First-principles data

At the r2SCAN+U level, MnO₆Sr₂Ta (C2/m) shows an electron effective mass for density of states calculations of 2.3 mₑ, an effective DOS N_c (T = 300 K) of 8.9e+19 per cm³, an E(next same-spin CB) − E(lowest CB) of 1.40 eV, an effective mass of a hole (m*_h) of 0.80 mₑ, a valence band DOS mass of 1.8 mₑ and a N_v at 300 K of 6.3e+19 per cm³.
According to r2SCAN+rVV10, Cd5Ga2Se8 (I-4m2) has an electron effective mass for density of states calculations of 0.13 mₑ, an effective DOS N_c (T = 300 K) of 1.2e+18 per cm³, a splitting between the lowest and second-lowest conduction bands of 0.50 eV, an effective mass of a hole (m*_h) of 0.92 mₑ, a valence band DOS mass of 2.2 mₑ and a N_v at 300 K of 7.9e+19 per cm³.
According to r2SCAN+rVV10, ordered CdTe₀.₅Se₀.₂₅S₀.₂₅ (I4̄2m) has an electron effective mass for density of states calculations of 0.10 mₑ, an effective DOS N_c (T = 300 K) of 8.5e+17 per cm³, a splitting between the lowest and second-lowest conduction bands of 2.23 eV, an effective mass of a hole (m*_h) of 0.58 mₑ, a valence band DOS mass of 1.4 mₑ and a N_v at 300 K of 4.1e+19 per cm³.
According to r2SCAN+rVV10, AgLiPo (F4̄3m) has an electron effective mass for density of states calculations of 0.022 mₑ, an effective DOS N_c (T = 300 K) of 8.2e+16 per cm³, a splitting between the lowest and second-lowest conduction bands of 3.58 eV, an effective mass of a hole (m*_h) of 0.42 mₑ, a valence band DOS mass of 1.3 mₑ and a N_v at 300 K of 3.7e+19 per cm³.